Calculations on an O atom (bonded to 2 In and 1 Zn; 3.06 Å from the defect) at an O vacancy (charge +2; the missing O was bonded to 1 In, 1 Ga and 1 Zn; nearest metals Ga at 2.2 Å, In at 2.3 Å, Zn at 2.3 Å, Zn at 2.7 Å and Zn at 3.2 Å) in a-InGaZnO4 obtained at a quenching rate of 3 K ps⁻¹ with HSE06 on r2SCAN geometries (remark: such values missed their lab check; a learned potential made the glass) yield a ¹⁷O quadrupolar coupling constant C_Q of 4.83 MHz.